Simulation summary

We ran DFT (r2SCAN) on the Σ = 5 (670)/(9-20) asymmetrical tilt boundary about [001] in face-centred cubic Cu and found that its distance from the centre of the largest interstitial void to the nearest atomic nucleus is 2.05 Å. We ran DFT (r2SCAN) on the asymmetric 40.5° grain boundary (5 -14 3)/(-5 -13 6) (Σ23) in CsCl-type IrAl and found that its largest interstitial site radius, center to nearest nucleus is 2.22 Å.